First-principles data

ZrBr4 in P2/c, +3% biaxial strain in the (001) plane
functional: r2SCAN+D3(BJ)
remark: doubtful: the k-points may have missed a band edge, or a crossing of bands
electron band mass: 3.41 m0

Pb2ZrTiO6 (PZT 50/50) in I4mm, no. 107, +2% biaxial strain parallel to (001), zero out-of-plane strain
functional: SCAN
remark: doubtful
electron band mass: 0.98 m0

K2TaNbO6 in P4mm, no. 99, under uniaxial strain of +1.5% in the [100] direction, other dimensions fixed
functional: GGA-PBE
remark: doubtful
electron band mass: 0.43 m0

Bi3SbS6 in R3m, no. 160
functional: SCAN
electron band mass: 0.22 m0